{"formula": "orthorhombic TaMoRuIr5", "sg": "#25", "xc": "r²SCAN", "heat of formation [eV/atom]": -0.49}
{"formula": "tetragonal Mo3Au2", "sg": "#139", "xc": "LDA", "remark": "doubtful: it includes the strain energy of another functional's geometry", "heat of formation [eV/atom]": 0.17}
{"formula": "tetragonal MnRh2Sb", "sg": "#139", "xc": "SevenNet-0 (machine-learned potential)", "remark": "doubtful: it relaxed to a cell whose proportions differ from the given one's by over 8%", "heat of formation [eV/atom]": -0.38}
{"formula": "orthorhombic Fe14AlPb", "sg": "#65", "xc": "HSE06", "remark": "doubtful: the cell isn't fully relaxed", "heat of formation [eV/atom]": 0.03}